Hg5SeTe4 (space group Cm), (010) surface, 9.1 Å film
functional: PBEsol
theoretical smallest direct gap: 0.598 eV

ScCuS2 (space group P3m1), neutral Cu vacancy, 36-atom cell, from the pure elements
functional: PW91
remark: doubtful: it includes the strain energy of another functional's geometry
formation energy: 0.51 eV

double perovskite Sr₂ZnWO₆ (space group P2₁/c), (010) surface plane, 8.4 Å thick
functional: r2SCAN
remark: doubtful: it includes the strain energy of another functional's geometry
surface energy: 1.30 J/m2

Mg₂Hg₂ZnTe₅ (space group Cm)
functional: PBE+D3
remark: doubtful: it includes the strain energy of another functional's geometry
formation energy: -0.44 eV/atom

Na₂Au (space group I4/mcm)
functional: PBEsol
density of states within about 0.2 eV of the Fermi level: 0.299 states/eV per atom

CdFeO₂ (space group I4₁22)
functional: PBE
density: 6.108 g/cm³
mean distance to the nearest neighbour: 2.002 Å
lattice constant a: 4.548 Å
lattice constant c: 10.53 Å
mean distance from Fe to its 4 nearest neighbours: 1.903 Å
mean distance from Cd to its 4 nearest neighbours: 2.297 Å

B1 NaF, point defect Hg_Na, 1/16 substitution
functional: vdW-DF2
remark: doubtful: it includes the strain energy of another functional's geometry
substitution energy: 4.86 eV

Ni₃Si (space group Pm-3m)
functional: PBEsol
remark: doubtful
density of states within about 0.4 eV of the Fermi level: 0.502 states/eV per atom

HfZrGe₂O₈ (space group I-4), point defect V_O× (site 1 of 2), supercell size: 24 atoms
functional: HSE06@PBE
theoretical widest gap near the Fermi level: 4.080 eV
theoretical gap between filled and empty levels: 4.080 eV

YScAl₂N₄ (space group P1)
functional: MACE-MPA-0 (machine-learned potential)
volume: 11.4 Å³/atom

orthorhombic ZnSb, (010) surface plane, 3.9 Å thick
functional: PBE
electron affinity: 3.65 eV

GeSi₂N₄ (space group Pm), point defect V_N× (site 4 of 8), 28-atom supercell, elemental reference states
functional: PET-OMat-S+D3(BJ) (machine-learned potential)
formation energy: 5.18 eV

HgCdSTe (space group P-4m2), neutral Te vacancy (next to 4 Hg), 32-atom cell, from the pure elements
functional: BLYP+D3
remark: doubtful: it includes the strain energy of another functional's geometry
formation energy: 1.84 eV

Ni₂Ge₃ (space group P-3m1), (10-10) surface plane, 3.5 Å thick
functional: PBE
surface energy: 1.15 J/m2

PdIn (space group P4/mmm), (001) biaxial strain, ε∥ = +1%
functional: PBEsol+SOC
density of states within about 0.4 eV of the Fermi level: 0.371 states/eV per atom

alpha-Al₂O₃ (space group R-3c), (0001) surface plane, 8.8 Å thick
functional: PBE
ionization energy: 6.52 eV